According to r2SCAN-D4/SMD//B3LYP-D4 with no outer waters, the reaction of [Hf(OH)6]²⁻ with C3H6O3 in water to give [Hf(C3H4O3)(OH)4]²⁻ plus 2 H2O (ligand, in any protonation state: L-lactate) (remark: not checked against measurements, and ωB97M-V/SMD's mean absolute error on binding constants is 9.3 log units) has a logarithm of the equilibrium constant (log_10 K) at 25 °C of 14.5.
According to ωB97M-V/C-PCM//B3LYP-D4 with no outer waters, the aqueous equilibrium [Hf(OH)6]²⁻ + C2H4O3 ⇌ [Hf(C2H2O3)(OH)4]²⁻ + 2 H2O (ligand, in any protonation state: glycolate) (remark: not checked against measurements, and ωB97M-V/SMD's mean absolute error on binding constants is 9.3 log units) has a logarithm of the equilibrium constant (log_10 K) at 25 °C of 15.9.
At the LC-ωPBE-D3(BJ)/SMD//B3LYP-D4 with no outer waters level, the equilibrium [WO3(OH)]⁻ + C2H5NO2 ⇌ [WO2(C2H4NO2)(OH)2]⁻ in aqueous solution (ligand, in any protonation state: acetohydroxamate) (remark: not checked against measurements, and ωB97M-V/SMD's mean absolute error on binding constants is 9.3 log units) shows a logarithm of the equilibrium constant (log_10 K) at 25 °C of 3.5.
At the r2SCAN-D4/SMD//B3LYP-D4 with 12 explicit outer waters level, the aqueous equilibrium [TaOF2(OH)2(H2O)]⁻ + HF ⇌ [TaOF3(OH)(H2O)]⁻ + H2O (remark: not checked against measurements, and ωB97M-V/SMD's mean absolute error on binding constants is 2.5 log units) shows a logarithm of the equilibrium constant (log_10 K) at 25 °C of 5.0.
At the ωB97M-V/C-PCM//B3LYP-D4 with no outer waters level, the complexation of aqueous TeO(OH)2(H2O) by C4H6O6 to form Te(C4H4O6)(OH)2 plus 2 H2O (ligand, in any protonation state: L-tartrate) (remark: not checked against measurements, and ωB97M-V/SMD's mean absolute error on binding constants is 9.3 log units) shows a logarithm of the equilibrium constant (log_10 K) at 25 °C of 4.9.
According to ωB97M-V/C-PCM//B3LYP-D4 with no outer waters, [WO4]2- + C2H6O2 = [WO3(C2H4O2)(H2O)]2- (aqueous) (ligand, in any protonation state: ethylene glycol) (remark: not checked against measurements, and ωB97M-V/SMD's mean absolute error on binding constants is 9.3 log units) has a logarithm of the equilibrium constant (log_10 K) at 25 °C of -6.6.
At the r2SCAN-D4/SMD//B3LYP-D4 with 12 explicit outer waters level, the aqueous equilibrium [WO3(OH)]⁻ + C2H6O2 ⇌ [WO2(C2H4O2)(OH)(H2O)]⁻ (ligand, in any protonation state: ethylene glycol) (remark: not checked against measurements, and ωB97M-V/SMD's mean absolute error on binding constants is 2.5 log units) shows a logarithm of the equilibrium constant (log_10 K) at 25 °C of 3.7.
According to PBE0-D3(BJ)/SMD//B3LYP-D4 with 12 explicit outer waters, [WO4]2- + C2H5NO2 = [WO3(C2H3NO2)(H2O)]2- (aqueous) (ligand, in any protonation state: acetohydroxamate) (remark: not checked against measurements, and ωB97M-V/SMD's mean absolute error on binding constants is 2.5 log units) has a logarithm of the equilibrium constant (log_10 K) at 25 °C of -2.3.